| crystal | symmetry | lab value | theory | remark | result |
|---|---|---|---|---|---|
| Cs<sub>2</sub>Sn<sub>3</sub>Sb<sub>2</sub>S<sub>10</sub> | #14 | - | r2SCAN+rVV10 | - | highest phonon frequency 372 cm-1; highest longitudinal phonon frequency at gamma 372 cm-1; mean phonon frequency 177 cm-1; Debye temperature of the mean phonon frequency 340 K; widest phonon gap 13 cm-1; zero point energy 32.9 meV/atom |
| margarosanite (Ca<sub>2</sub>PbSi<sub>3</sub>O<sub>9</sub>) | - | - | DFT (r2SCAN) | - | highest phonon frequency 1075 cm-1; highest longitudinal phonon frequency at gamma 1072 cm-1; mean phonon frequency 442 cm-1; Debye temperature of the mean phonon frequency 849 K; widest phonon gap 100 cm-1; zero point energy 82.3 meV/atom |
| CaB<sub>2</sub>C<sub>2</sub> | #140 | - | DFT (r2SCAN) | - | highest phonon frequency 1313 cm-1; mean phonon frequency 616 cm-1; Debye temperature of the mean phonon frequency 1182 K; widest phonon gap 35 cm-1; zero point energy 114.6 meV/atom; isochoric specific heat at 298 K 0.790 J/(g K) |
| MgTeO4 | P21/c | - | DFT (r2SCAN) | - | highest phonon frequency 830 cm-1; highest longitudinal phonon frequency at gamma 830 cm-1; mean phonon frequency 415 cm-1; Debye temperature of the mean phonon frequency 796 K; widest phonon gap 0 cm-1; zero point energy 77.2 meV/atom |
| Ca<sub>2</sub>BiO<sub>4</sub> | #55 | - | DFT (r2SCAN) | has imaginary modes; may be too low, without LO-TO splitting | highest phonon frequency 508 cm-1 |
| RbTcF8 | P4/nmm | - | DFT (r2SCAN) | - | highest phonon frequency 671 cm-1; highest longitudinal phonon frequency at gamma 669 cm-1; mean phonon frequency 308 cm-1; Debye temperature of the mean phonon frequency 591 K; widest phonon gap 131 cm-1; zero point energy 57.3 meV/atom |
| Ni<sub>2</sub>FeRhO<sub>6</sub> | #146 | - | r2SCAN+U | may be too low, without LO-TO splitting | highest phonon frequency 644 cm-1 |
| NaNdO<sub>2</sub> | #141 | - | DFT (r2SCAN) | - | highest phonon frequency 575 cm-1; highest longitudinal phonon frequency at gamma 570 cm-1; mean phonon frequency 257 cm-1; Debye temperature of the mean phonon frequency 492 K; widest phonon gap 0 cm-1; zero point energy 47.7 meV/atom |
| NaLiSe | #62 | - | DFT (r2SCAN) | - | highest phonon frequency 386 cm-1; highest longitudinal phonon frequency at gamma 381 cm-1; mean phonon frequency 196 cm-1; Debye temperature of the mean phonon frequency 375 K; widest phonon gap 72 cm-1; zero point energy 36.4 meV/atom |
| Cu3(CO3)2(OH)2 | P21/c | - | DFT (r2SCAN) | - | highest phonon frequency 3616 cm-1; highest longitudinal phonon frequency at gamma 3616 cm-1; mean phonon frequency 677 cm-1; Debye temperature of the mean phonon frequency 1299 K; widest phonon gap 2021 cm-1; zero point energy 126.0 meV/atom |
| SiSeS | #14 | - | r2SCAN+rVV10 | - | highest phonon frequency 599 cm-1; highest longitudinal phonon frequency at gamma 599 cm-1; mean phonon frequency 262 cm-1; Debye temperature of the mean phonon frequency 503 K; widest phonon gap 83 cm-1; zero point energy 48.7 meV/atom |
| AlB2-type CrB<sub>2</sub> | - | Debye temperature = 690 K (calorimetric, low temperature, acoustic modes only convention, low-temperature heat capacity) | DFT (r2SCAN) | - | highest phonon frequency 949 cm-1; mean phonon frequency 517 cm-1; Debye temperature of the mean phonon frequency 993 K; widest phonon gap 45 cm-1; zero point energy 96.2 meV/atom; isochoric specific heat at 298 K 0.628 J/(g K) |
| Ba<sub>2</sub>Hf<sub>7</sub>O<sub>16</sub> | #148 | - | DFT (r2SCAN) | - | highest phonon frequency 773 cm-1; mean phonon frequency 336 cm-1; Debye temperature of the mean phonon frequency 645 K; widest phonon gap 34 cm-1; zero point energy 62.6 meV/atom; isochoric specific heat at 298 K 0.274 J/(g K) |
| MoFeGe | #216 | - | DFT (r2SCAN) | may be too low, without LO-TO splitting | highest phonon frequency 393 cm-1 |
| In<sub>5</sub>Bi<sub>3</sub> | #140 | - | r2SCAN+rVV10 | - | highest phonon frequency 109 cm-1; mean phonon frequency 60 cm-1; Debye temperature of the mean phonon frequency 115 K; widest phonon gap 0 cm-1; zero point energy 11.1 meV/atom; isochoric specific heat at 298 K 0.165 J/(g K) |
| B3 BeS | - | - | DFT (r2SCAN) | - | highest phonon frequency 674 cm-1; highest longitudinal phonon frequency at gamma 674 cm-1; mean phonon frequency 406 cm-1; Debye temperature of the mean phonon frequency 778 K; widest phonon gap 126 cm-1; zero point energy 75.5 meV/atom |